First-principles data

Formula; Case; Theory; Remark; Result
pristine (010) facet of Pnma NiSi (smallest lattice constant b); "Cl atom (bonded to Ta; Cl-Ta 2.27 Å) of intact adsorbed TaCl5, coverage 0.89 per nm²"; r2SCAN ΔSCF on r2SCAN+rVV10 geometries; "not checked against measurements; the thin slab distorts; the surface is metastable, as it has a lower form; at best metastable, as a reacted form is lower"; "Cl 2p3/2 binding energy plus the adsorbate-free surface's work function, minus the 2p3/2 binding energy of Cl bonded to Ta in gaseous TaCl5 at 2.32 Å from its heavy neighbor -1.88 eV; initial-state part of the Cl 2p3/2 shift (relative to Cl bonded to Ta in gaseous TaCl5, 2.32 Å from its heavy neighbour, after adding the adsorbate-free surface's work function) 0.35 eV; final-state (screening) part of the Cl 2p3/2 shift (relative to Cl bonded to Ta in gaseous TaCl5, 2.32 Å from its heavy neighbour, after adding the adsorbate-free surface's work function) -2.23 eV"
(101) surface of α-cristobalite SiO2 with a single-silanol density of 4.9 nm⁻²; "Cl atom (in Cl3HMoS; bonded to Mo; one of 3 alike) of the adsorbed product of the step O-MoCl4* + H2S → O-MoCl3(SH)* + HCl (earlier: MoCl5 binds at O-H and loses Cl as HCl), coverage 0.61 per nm²"; r2SCAN ΔSCF on r2SCAN+rVV10 geometries; "not checked against measurements; the product may have lower forms"; "Cl 2p3/2 binding energy shift relative to Cl bonded to H in gas-phase HCl -2.53 eV; Cl 2p3/2 initial-state shift vs. H-bound Cl in HCl(g) 0.17 eV; final-state component ΔE_final of the Cl 2p3/2 shift from Cl bonded to H in HCl gas -2.70 eV"
0.25 ML O(hcp)/Ru(0001)-(2×2); Cl atom (bonded to 3 Ru of the surface) of reacted BCl3 (split into BCl2 (on O and Ru) and Cl (on Ru)), coverage 0.99 per nm²; PBEsol ΔSCF on r2SCAN+rVV10 geometries; "not checked against measurements; other products may be lower"; ΔBE(Cl 2p3/2) vs. Cl bonded to B in BCl3(g) (adsorbate-free surface work function Φ added) -2.66 eV
pristine Mo(110); "Cl atom (bonded to 3 Mo of the surface; one of 3 alike) of reacted PCl3 (split into P (on Mo) and 3 × Cl (on Mo)), coverage 0.89 per nm²"; RPBE ΔSCF on r2SCAN+rVV10 geometries; "not checked against measurements; other products may be lower"; ΔBE(Cl 2p3/2) vs. Cl bonded to P in PCl3(g) (adsorbate-free surface work function Φ added) -2.50 eV